Simulation summary

crystal	space group	case	theory	remark	result
low-temperature germanium disulfide	Fdd2, no. 43	neutral Ge vacancy, 16b lattice site, (x, y, z) = (0.12, 0.11, 0.27), Ge-rich chemical potential limit	r²SCAN+rVV10	-	E$_{form}$ 2.19 eV
Nb$_2$PS$_{10}$	P2$_1$2$_1$2, no. 18	neutral P vacancy, P-rich regime	r²SCAN+rVV10	ends as S on P's site beside a vacancy of S	energy of formation with atoms fixed at their unrelaxed positions 5.88 eV; total moment difference (final − initial) 1 μB
copper zinc indium selenide CuZn$_2$InSe$_4$	I$\bar{4}$2m, no. 121	(001) surface plane, terminated by half a plane of Zn over 2 Se	r2SCAN meta-GGA	-	shift of the outer Zn atoms toward the vacuum, relative to the slab midplane -1.23 Å
ZnAlON	Pmc2$_1$, no. 26	substitutional Mg on the Al site	r²SCAN with HSE06 band edges	further charges may be stable	number of singly occupied orbitals in the 0 charge state 1; number of singly occupied orbitals in the -1 charge state 0.00